r²SCAN predicts that ordered ReSTe0.75Se0.25 [R3m, #160] has a ΔHf of -0.48 eV/atom.